DFT results

crystal; symmetry; case; theory; result
Sr3Ga2As4; #15; at T = 600 K; r2SCAN+rVV10; "median mean free path of heat-carrying phonons 16 nm; median velocity of the phonons responsible for heat conduction 2.3 km s⁻¹; median phonon lifetime (heat-carrying modes) 5.6 ps"
PrOs2B2; Fddd; -; r²SCAN; "square root of the a-axis mean-square displacement of B at 298 K 0.088 angstrom; u_rms(B) along b at 298 K 0.074 angstrom; rms vibrational amplitude of boron in the c direction at 298 K 0.080 angstrom"